| formula | symmetry | case | method | remark | result |
|---|---|---|---|---|---|
| Al3AuLa3Si2(10-10) surface | P-62m | 18.7 Å film | GGA-PBEsol | - | N(E) within ~0.2 eV of EF 0.512 states/eV per atom |
| W3Nb4 | R-3m | - | r2SCAN+SOC | - | N(E) within ~0.2 eV of EF 0.789 states/eV per atom |
| PdHfSi(10-10) surface | P-62m | 18.9 Å film | r2SCAN+rVV10+SOC | - | N(E) within ~0.2 eV of EF 0.316 states/eV per atom |
| Ti4C | R-3m | (10-11) surface, 10.3 Å film | HSE | - | N(E) within ~0.2 eV of EF 0.612 states/eV per atom |
| Sn3Yb | - | (111) slab, about 11 Å thick, with In for the outermost Sn | MVS | - | N(E) within ~0.2 eV of EF 0.549 states/eV per atom |
| Ru2CaC2(1 0 0) surface | I4/mmm | 5.7 Å film | HISS+SOC | - | N(E) within ~0.2 eV of EF 0.352 states/eV per atom |
| NbWMo4 | Cmm2 | (100) surface, 4.7 Å film | r2SCAN+SOC | - | N(E) within ~0.2 eV of EF 0.997 states/eV per atom |
| Pt3IrSb8(0001) surface | R-3 | 11.2 Å film | r2SCAN+rVV10+SOC | doubtful | N(E) within ~0.2 eV of EF 0.418 states/eV per atom |
| GaNbZr(1 0 0) surface | I4/mmm | 5.7 Å film | r2SCAN+SOC | - | N(E) within ~0.2 eV of EF 1.192 states/eV per atom |
| Cu5Rh | C2/m | - | r²SCAN | - | N(E) within ~0.2 eV of EF 0.453 states/eV per atom |
| Sn3Ti2S6Se4 | C2/m | 2D sheet, 2 layers | vdW-DF-cx | - | N(E) within ~0.2 eV of EF 0.183 states/eV per atom |
| TaZr2S6 | C2/m | 2D sheet, 1 layer | rVV10 | - | N(E) within ~0.2 eV of EF 0.372 states/eV per atom |
| NbTa2TiC4(1 1 0) surface | P4mm | 6.6 Å film | BEEF-vdW | doubtful | N(E) within ~0.2 eV of EF 0.287 states/eV per atom |
| Mg4ZnGa | P4/mmm | (110) surface, 6.9 Å film | HSE | doubtful | N(E) within ~0.2 eV of EF 0.405 states/eV per atom |
| C40 niobium disilicide | P6222 | - | r2SCAN+rVV10 | - | N(E) within ~0.2 eV of EF 0.350 states/eV per atom |
| V2CSn MAX phase(11-20) surface | - | 7.7 Å film | r²SCAN | - | N(E) within ~0.2 eV of EF 0.771 states/eV per atom |
| AlGa2 | P4/mmm | - | r2SCAN+D3(BJ) | - | N(E) within ~0.2 eV of EF 0.376 states/eV per atom; mean Fermi speed 11.90 10⁵ m/s |
| Al4NiYGe2(11-20) surface | R-3m | 4.1 Å film | r²SCAN | - | N(E) within ~0.2 eV of EF 0.301 states/eV per atom |
| Zr4N | Cmce | (110) surface, 5.6 Å film | r²SCAN | - | N(E) within ~0.2 eV of EF 1.022 states/eV per atom |
| ZnPdNbTi(1 1 0) surface | P4mm | 4.0 Å film | r²SCAN | doubtful | N(E) within ~0.2 eV of EF 0.892 states/eV per atom |
| Au3Ag2CuIn2 | Cm | (010) surface, 7.5 Å film | vdW-DF3-opt1 | - | N(E) within ~0.2 eV of EF 0.301 states/eV per atom |
| Al3Ru6TaTi2(10-10) surface | P-3m1 | 7.4 Å film | r²SCAN | - | N(E) within ~0.2 eV of EF 0.683 states/eV per atom |
| AlCa2Si | - | (010) slab, about 11 Å thick (on the ordered crystal's own axes) | r²SCAN | - | N(E) within ~0.2 eV of EF 0.382 states/eV per atom |
| MoSnS3Se | C2/m | 2D sheet, 1 layer | r2SCAN+rVV10 | - | N(E) within ~0.2 eV of EF 0.341 states/eV per atom |